DFT results

Calculations on the reaction Al(N(CH3)2)Cl* → AlCl* + N(CH3)2* on Al/Cu-terminated θ-CuAl2(101) with harmonic transition-state theory on optB88-vdW//rev-vdW-DF2 (remark: the same calculation in rev-vdW-DF2 missed its lab check on barriers) yield a log10 of the forward rate constant in s⁻¹ at 200 °C of 5.8, a log10 of the forward rate constant in s⁻¹ at 300 °C of 7.1, a log10 of the forward rate constant in s⁻¹ at 400 °C of 8.1 and a log10 of the reverse rate constant in s⁻¹ at 300 °C, per site at unit coverages of 9.0. With harmonic transition-state theory on rev-vdW-DF2, we obtain for the dissociation of adsorbed Al(C2H5)3 into adsorbed Al(C2H5)2 and C2H5 on the Al/Sc-terminated Al3Sc(111) surface bearing 6.9 Cl atoms per nm² (1.16 nm² cell) (remark: this method missed its lab check on clean surfaces' barriers; the layer rearranges into a higher form than its reference, and a lower one may exist; may be too fast, as any rise to the separated fragments isn't counted) a log10 of the forward rate constant in s⁻¹ at 200 °C of 6.0, a log10 of the forward rate constant in s⁻¹ at 300 °C of 6.7 and a log10 of the forward rate constant in s⁻¹ at 400 °C of 7.2. Calculations on the reaction C2H5* → CH3CH* + H* on Al/Ru-terminated RuAl(110) with harmonic transition-state theory on RPBE//rev-vdW-DF2 yield a log10 of the forward rate constant in s⁻¹ at 200 °C of 11.3, a log10 of the forward rate constant in s⁻¹ at 300 °C of 11.6, a log10 of the forward rate constant in s⁻¹ at 400 °C of 11.8 and a log10 of the reverse rate constant in s⁻¹ at 300 °C, per site at unit coverages of 8.6. With harmonic transition-state theory on rev-vdW-DF2, we obtain for the reaction Ru(cymene)(chd)* + O* → Ru(cymene)* + cyclo[CH(O)CH2CH2CHCHCH]* on Ru(0001) precovered with 7.5 O per nm² (1.59 nm² cell, chd: 1,3-cyclohexadiene, cymene: p-cymene) (remark: this method missed its lab check on clean surfaces' barriers; includes a transfer of charge that depends on the cell, and is probably overstated; the path may rise further; only an estimate, as no saddle converged; may be too fast, as any rise to the separated fragments isn't counted) a log10 of the forward rate constant in s⁻¹ at 200 °C, per site at unit coverages of -2.2, a log10 of the forward rate constant in s⁻¹ at 300 °C, per site at unit coverages of 0.4 and a log10 of the forward rate constant in s⁻¹ at 400 °C, per site at unit coverages of 2.3.